formula; case; theory; remark; result
W_n (n = 5) on a fluorinated α-Al2O3(0001) slab with 15.3 bridging F per nm²; lowest form found, unreacted with the surface; rev-vdW-DF2; "the same calculation in r2SCAN+rVV10 missed its lab check; rests on an intact structure that is metastable against reacting with the surface"; "E_b/n relative to isolated adatoms (positive = attractive) 4.56 eV; energy required to detach a single atom from the cluster onto the bare surface as an isolated adatom 6.50 eV; energy per metal atom referenced to the bulk phase of the metal 4.02 eV; average energy per atom needed to remove all atoms of the cluster from the surface to vacuum as free atoms 4.71 eV; dissociation energy into adsorbed 3-atom and 2-atom clusters 6.95 eV"
a 3-atom Al cluster on Si(111), with one H on each top Si atom; lowest form found, unreacted with the surface; rev-vdW-DF2; "the same calculation in r2SCAN+rVV10 missed its lab check; rests on an intact structure that is metastable against reacting with the surface; the flat form may be barely stable, or a saddle; the flat form isn't level"; "E_b/n relative to isolated adatoms (positive = attractive) 0.60 eV; energy required to detach a single atom from the cluster onto the bare surface as an isolated adatom 0.98 eV; energy per metal atom referenced to the bulk phase of the metal 1.87 eV; average energy per atom needed to remove all atoms of the cluster from the surface to vacuum as free atoms 1.48 eV"
Ag4 cluster on Ru(0001); lowest form found, unreacted with the surface; r2SCAN+rVV10; "this method missed its lab check; the program warned about an electronic state"; "E_b/n relative to isolated adatoms (positive = attractive) 0.14 eV; energy required to detach a single atom from the cluster onto the bare surface as an isolated adatom 0.22 eV; energy per metal atom referenced to the bulk phase of the metal 0.02 eV; average energy per atom needed to remove all atoms of the cluster from the surface to vacuum as free atoms 3.16 eV; dissociation energy into adsorbed 2-atom and 2-atom clusters 0.34 eV"
a 4-atom Pt cluster on bare TiN(111), ending in Ti; lowest form found, unreacted with the surface; r2SCAN+rVV10; "this method missed its lab check; a larger cell may hold a lower, longer shape; the slab's magnetism may be an artefact"; "E_b/n relative to isolated adatoms (positive = attractive) 0.14 eV; energy per metal atom referenced to the bulk phase of the metal -1.16 eV; average energy per atom needed to remove all atoms of the cluster from the surface to vacuum as free atoms 7.27 eV; dissociation energy into adsorbed 2-atom and 2-atom clusters 0.37 eV"
6-atom Al cluster on α-SiO2(101) (cristobalite) with a surface F density of 4.9 nm⁻²; lowest form found, unreacted with the surface; HSE06+D3(BJ)//r2SCAN+rVV10; "the same calculation in r2SCAN+rVV10 missed its lab check; rests on an intact structure that is metastable against reacting with the surface"; "E_b/n relative to isolated adatoms (positive = attractive) 1.70 eV; average energy per atom needed to remove all atoms of the cluster from the surface to vacuum as free atoms 2.06 eV; dissociation energy into adsorbed 4-atom and 2-atom clusters 3.67 eV"
Pt5 on S-deficient monolayer MoS2 (freestanding, one S vacancy per 16 top S sites); lowest form found, unreacted with the surface; rev-vdW-DF2; "the same calculation in r2SCAN+rVV10 missed its lab check; each separated part has a vacancy of its own"; "E_b/n relative to isolated adatoms (positive = attractive) -1.14 eV; energy required to detach a single atom from the cluster onto the bare surface as an isolated adatom -1.16 eV; dissociation energy into adsorbed 3-atom and 2-atom clusters 0.14 eV"
W3 cluster on Cu(100); lowest form found, unreacted with the surface; r2SCAN+rVV10; this method missed its lab check; "E_b/n relative to isolated adatoms (positive = attractive) 2.00 eV; energy required to detach a single atom from the cluster onto the bare surface as an isolated adatom 2.97 eV; energy per metal atom referenced to the bulk phase of the metal 2.82 eV; average energy per atom needed to remove all atoms of the cluster from the surface to vacuum as free atoms 5.53 eV"
a 6-atom Cu cluster on bare α-MoO3(010); lowest form found, unreacted with the surface; rev-vdW-DF2; "the same calculation in r2SCAN+rVV10 missed its lab check; may include a change of the surface itself"; "E_b/n relative to isolated adatoms (positive = attractive) 0.02 eV; energy per metal atom referenced to the bulk phase of the metal 0.87 eV; average energy per atom needed to remove all atoms of the cluster from the surface to vacuum as free atoms 2.73 eV; dissociation energy into adsorbed 4-atom and 2-atom clusters -0.33 eV; dissociation energy into adsorbed 3-atom and 3-atom clusters 0.72 eV"
4-atom Rh cluster on bare β-Mo2N(001); lowest form found, unreacted with the surface; RPBE; the same calculation in r2SCAN+rVV10 missed its lab check; "E_b/n relative to isolated adatoms (positive = attractive) -0.09 eV; energy per metal atom referenced to the bulk phase of the metal 0.48 eV; average energy per atom needed to remove all atoms of the cluster from the surface to vacuum as free atoms 4.50 eV"
Rh5 cluster on Ta(110); lowest form found, unreacted with the surface; r2SCAN+rVV10; this method missed its lab check; "E_b/n relative to isolated adatoms (positive = attractive) -0.06 eV; energy required to detach a single atom from the cluster onto the bare surface as an isolated adatom -0.06 eV; energy per metal atom referenced to the bulk phase of the metal -0.91 eV; average energy per atom needed to remove all atoms of the cluster from the surface to vacuum as free atoms 6.70 eV; dissociation energy into adsorbed 3-atom and 2-atom clusters 0.08 eV"
Bi_3 cluster on graphene; lowest form found, unreacted with the surface; rev-vdW-DF2; the same calculation in r2SCAN+rVV10 missed its lab check; "E_b/n relative to isolated adatoms (positive = attractive) 1.71 eV; energy required to detach a single atom from the cluster onto the bare surface as an isolated adatom 2.22 eV; average energy per atom needed to remove all atoms of the cluster from the surface to vacuum as free atoms 1.90 eV"
Al ad-cluster of 3 atoms on Al(111); lowest form found, unreacted with the surface; GGA-PBEsol; the same calculation in r2SCAN+rVV10 missed its lab check; "E_b/n relative to isolated adatoms (positive = attractive) 0.35 eV; energy required to detach a single atom from the cluster onto the bare surface as an isolated adatom 0.64 eV; energy per metal atom referenced to the bulk phase of the metal 0.49 eV; average energy per atom needed to remove all atoms of the cluster from the surface to vacuum as free atoms 3.32 eV"
supported Sb_5 cluster on bare m-HfO2(-111); lowest form found, unreacted with the surface; rev-vdW-DF2; the same calculation in r2SCAN+rVV10 missed its lab check; "E_b/n relative to isolated adatoms (positive = attractive) 1.26 eV; energy required to detach a single atom from the cluster onto the bare surface as an isolated adatom 0.78 eV; average energy per atom needed to remove all atoms of the cluster from the surface to vacuum as free atoms 2.51 eV; dissociation energy into adsorbed 3-atom and 2-atom clusters 0.55 eV"
adsorbed Cu2 cluster on the basal plane of monolayer 1T-HfS2; lowest form found, unreacted with the surface; r2SCAN+rVV10; this method missed its lab check; "E_b/n relative to isolated adatoms (positive = attractive) -0.33 eV; energy required to detach a single atom from the cluster onto the bare surface as an isolated adatom -0.67 eV; energy per metal atom referenced to the bulk phase of the metal 1.55 eV; average energy per atom needed to remove all atoms of the cluster from the surface to vacuum as free atoms 2.59 eV"
Cu_6 supported on single-layer h-BN; lowest form found, unreacted with the surface; HSE06+D3(BJ)//r2SCAN+rVV10; the same calculation in r2SCAN+rVV10 missed its lab check; "E_b/n relative to isolated adatoms (positive = attractive) 1.63 eV; average energy per atom needed to remove all atoms of the cluster from the surface to vacuum as free atoms 1.87 eV; dissociation energy into adsorbed 4-atom and 2-atom clusters 2.10 eV"
2-atom In cluster on bare NiSi(010), in the setting Pnma, whose b is the shortest axis; lowest form found, unreacted with the surface; r2SCAN+rVV10; "this method missed its lab check; the thin slab distorts; the surface is metastable, as it has a lower form"; "E_b/n relative to isolated adatoms (positive = attractive) -0.07 eV; energy required to detach a single atom from the cluster onto the bare surface as an isolated adatom -0.13 eV; average energy per atom needed to remove all atoms of the cluster from the surface to vacuum as free atoms 3.40 eV"